Simulation summary

| formula | space group | system | method | remark | result |
|---|---|---|---|---|---|
| hexagonal Pd2 Si1 | P-62m, hexagonal | Pt solute, rich limits set by the pure elements or spontaneous vacancies, ignoring other compounds | RPBE on r2SCAN geometries | not checked against measurements; this route is in doubt | activation energy for interstitial diffusion at equilibrium under Pd-rich conditions, referenced to the most stable site 1.87 eV; activation energy for interstitial diffusion at equilibrium under Si-rich conditions, referenced to the most stable site 2.67 eV |
| orthorhombic Ni2 Si1 | Pnma, orthorhombic | Li solute, rich limits set by the pure elements or spontaneous vacancies, ignoring other compounds | RPBE on r2SCAN geometries | not checked against measurements | activation energy for interstitial diffusion at equilibrium under Ni-rich conditions, referenced to the most stable site 3.81 eV; activation energy for interstitial diffusion at equilibrium under Si-rich conditions, referenced to the most stable site 3.49 eV |
| Mo3Si | Pm-3n | dissolved Ni, rich limits set by the pure elements or spontaneous vacancies, ignoring other compounds | optB86b-vdW on r2SCAN geometries | not checked against measurements | activation energy for interstitial diffusion at equilibrium under Mo-rich conditions, referenced to the most stable site 5.14 eV; activation energy for interstitial diffusion at equilibrium under Si-rich conditions, referenced to the most stable site 4.17 eV |
| tetragonal Mo1 Si2 | I4/mmm, tetragonal | Cd solute, rich limits set by the pure elements or spontaneous vacancies, ignoring other compounds | RPBE on r2SCAN geometries | not checked against measurements; may not be converged with the cell's size; a lower, disordered structure isn't counted; this route is in doubt | activation energy for interstitial diffusion at equilibrium under Mo-rich conditions, referenced to the most stable site 6.25 eV; activation energy for interstitial diffusion at equilibrium under Si-rich conditions, referenced to the most stable site 5.56 eV |